| compound | space group | case | observed | method | remark | result |
|---|---|---|---|---|---|---|
| Ru5CoAl6 | P4/mmm | neutral Ru vacancy (site 3 of 3), 24-atom cell | - | r²SCAN | - | average nearest-neighbor outward relaxation at the defect site 0.000 Å; largest displacement magnitude among host-lattice atoms 0.042 Å |
| rhombohedral LaYSbTe | R3m, #160 | neutral Te-site vacancy, relative to the pure elements, supercell of 28 atoms | - | HSE06 | doubtful: it includes the strain energy of another functional's geometry | defect formation enthalpy ΔHf 4.21 eV |
| ScInAl2N4 | Pmm2 | Zn substituting for Al (site 1 of 2), 1 in 8 | - | LDA | doubtful: it includes the strain energy of another functional's geometry | energy of substitution 3.80 eV |
| (010)-oriented orthorhombic BaCaHgBi2 surface | Cmc2_1, #36 | film thickness 9.3 Å | - | vdW-DF-cx | - | electron affinity (EA) 2.37 eV |
| (110)-oriented tetragonal FeBiO4 surface | I4_1md, #109 | film thickness 7.3 Å | - | HSE06 | - | net magnetic moment μ 0.50 μB per atom |
| Zr5AlSb3 | P63/mcm | neutral Al vacancy, 36-atom cell | - | HSE06 | - | average DOS within approximately ±0.4 eV of the Fermi level 0.444 states/eV per atom |
| monoclinic Sr3Zn6Al3Si2Ge | C2, #5 | - | - | SevenNet-l3i5 (machine-learned potential) | - | bulk modulus B0 55 GPa |
| rhombohedral Hf3Zr5N8 | R-3m, #166 | Bi-on-Zr substitution (site 3 of 3), 1/10 substitution | - | HSEsol | - | average DOS within approximately ±0.4 eV of the Fermi level 0.272 states/eV per atom |
| cubic HgZn3S4 | P-43m, #215 | As-on-S substitution, 1/16 substitution | - | HSE06 | - | calculated largest energy gap near the Fermi level 1.583 eV; calculated ε(lowest unoccupied) − ε(highest occupied) 0.000 eV |
| SrPtIn | P-62m | (10-10) surface, 6.6 Å film | - | HSE06 | - | work function Φ 2.64 eV |
| cubic CrIr3 | Pm-3m, #221 | - | a = 3.801 Å (α', ordered Cu3Au type) | PBEsol | - | lattice constant a 3.777 Å |
| orthorhombic CaZn2GaAl | Imm2, #44 | - | - | mBEEF | - | average DOS within approximately ±0.2 eV of the Fermi level 0.341 states/eV per atom |